First-principles data

1. In₇Rh₅ (space group I4mm), neutral vacancy on the indium sublattice (V_{In}) (site 2 of 3), 36-site supercell: HSE12 near-Fermi-level density of states (DOS, window half-width ≈ 0.4 eV) 0.387 states/eV per atom
2. BaSi₂ (space group P6/mmm), copper dopant on a silicon site (Cu_{Si}), on 1 of 24 sublattice sites: HSE06 (remark: doubtful: the cells may differ in a second way, such as a distortion that only some of them made, so their differences needn't come from the stated change) near-Fermi-level density of states (DOS, window half-width ≈ 0.4 eV) 0.359 states/eV per atom
3. IrV₇ (space group I4/mmm), neutral vanadium antisite on the iridium site, 32-site supercell: GAM near-Fermi-level density of states (DOS, window half-width ≈ 0.4 eV) 1.224 states/eV per atom
4. Mo₆Nb₂Ta (space group C2/m): r2SCAN+D3(BJ) near-Fermi-level density of states (DOS, window half-width ≈ 0.4 eV) 0.512 states/eV per atom